ScCoB4 [Cmmm] / r2SCAN / formation enthalpy: -0.6 eV atom⁻¹
Sr2NiPdH6 [Fm-3m] / r2SCAN / formation enthalpy: -0.5 eV atom⁻¹
ScTaB4 [Pbam] / r2SCAN / formation enthalpy: -0.7 eV atom⁻¹
MgAl$_{2}$HfN$_{4}$ [Pc] / r2SCAN / formation enthalpy: -1.6 eV atom⁻¹
Hf2SnO6 [Pbcn] / r2SCAN / formation enthalpy: -3.1 eV atom⁻¹
α-zinc orthovanadate / r2SCAN / formation enthalpy: -2.2 eV atom⁻¹
CsNi$_{2}$CoO$_{6}$ [P-31m] / r2SCAN+U / formation enthalpy: -1.2 eV atom⁻¹
Cu$_{4}$GeO$_{4}$ [I-4m2] / r2SCAN+U / formation enthalpy: -0.9 eV atom⁻¹